When the elementary step cyclo[C(CH2CH3)CH2CH2CH2CH2]* → cyclo[C(CH2CH3)CH2CH2CH2CH]* + H* on the Ru(0001) surface is calculated with optB88-vdW//rev-vdW-DF2 (remark: the same calculation in rev-vdW-DF2 missed its lab check; the saddle is mainly another motion than the bond's breaking), the activation barrier from the adsorbed reactant is 0.22 eV.
We ran r2SCAN+rVV10//rev-vdW-DF2 on the elementary step CN* -> C* + N* on the Mo(111) surface (remark: the same calculation in rev-vdW-DF2 missed its lab check) and found that its activation barrier from the adsorbed reactant is 0.86 eV.
When CH3C(CH)(CH3)NH2(ads) → CH3C(C)(CH3)NH2(ads) + H(ads) on the Rh(111) surface is calculated with optB88-vdW//rev-vdW-DF2 (remark: the same calculation in rev-vdW-DF2 missed its lab check), the activation barrier from the adsorbed reactant is 0.39 eV.
When CH3N(C)CH2* → CH3NC* + CH2* on Ir(111) is calculated with r2SCAN+rVV10//rev-vdW-DF2 (remark: the same calculation in rev-vdW-DF2 missed its lab check; the barrier may be too low, as DFT didn't follow the whole path), the activation barrier from the adsorbed reactant is 0.89 eV.